With r²SCAN, we obtain for BiIrSe (space group P2<sub>1</sub>/c) a bulk modulus of 118 GPa.